When trigonal CsRbNbF6 (P-31c, no. 163) is calculated with DFT-r2SCAN, the Cs 5p orbital occupancy per atom is 6.0, the band center ε_5p − E_VBM of occupied Cs states is -9.39 eV, the Rb 4p orbital occupancy per atom is 6.0, the band center ε_4p − E_VBM of occupied Rb states is -11.87 eV, the Nb 4d orbital occupancy per atom is 2.5 and the band center ε_4d − E_VBM of occupied Nb states is -5.64 eV.
We ran DFT-r2SCAN on orthorhombic BaLaAg2 (Pmn21, no. 31) and found that its Ag 4d orbital occupancy per atom is 9.8 and its silver 4d band centre (filled states only, Fermi level at zero) is -5.11 eV.